Calculated properties

At the LAK on r²SCAN geometries level, a Ga atom (bonded to 4 O; 3.35 Å from the defect) at an O vacancy (charge +2; the missing O was bonded to 1 Ga and 2 Zn; nearest metals Zn at 2.3 Å, Zn at 3.0 Å, Ga at 3.4 Å, Zn at 3.5 Å and Ga at 3.6 Å) in InGaZnO4 (amorphous) (remark: such values missed their lab check; a learned potential made the glass; includes a lasting rearrangement of the glass) shows a quadrupole coupling C_Q of ⁷¹Ga of 8.3 MHz.

According to LAK on r²SCAN geometries, a Ga atom (bonded to 4 O; 2.34 Å from the defect) at an O vacancy holding one H (charge -1; as H on metal; the missing O was bonded to 3 Ga; nearest metals Ga at 1.5 Å, Ga at 1.6 Å, Ga at 2.1 Å, Ga at 2.7 Å and Ga at 3.4 Å) in amorphous In-Ga-Zn oxide (In:Ga:Zn = 1:4:1) (remark: such values missed their lab check; a learned potential made the glass; metals trap two of the electrons, and in HSE06 such forms are almost never as stable as charge +1) has a quadrupole coupling C_Q of ⁷¹Ga of -20.4 MHz.

At the HSE06 on r²SCAN geometries level, a Ga atom (bonded to 5 O; 3.21 Å from the defect) at interstitial H (charge -1; as a hydroxyl; nearest metals Ga at 2.3 Å, Ga at 2.5 Å, Ga at 2.6 Å, Ga at 2.9 Å and Ga at 3.2 Å) in amorphous Ga2O3 (remark: such values missed their lab check; a learned potential made the glass; metals trap two of the electrons, and in HSE06 such forms are almost never as stable as charge +1; includes a lasting rearrangement of the glass) shows a quadrupole coupling C_Q of ⁷¹Ga of 21.6 MHz.

At the HSE06 on r²SCAN geometries level, a Ga atom (bonded to 4 O; 3.64 Å from the defect) at interstitial H (charge -1; as H on metal; nearest metals Zn at 1.8 Å, In at 1.8 Å, Ga at 2.6 Å, Zn at 2.9 Å and Zn at 3.0 Å) in amorphous phase of In-Ga-Zn-O with 1:3:2 cation stoichiometry (remark: such values missed their lab check; a learned potential made the glass; usually not the lowest form at this charge) shows a quadrupole coupling C_Q of ⁷¹Ga of 16.0 MHz.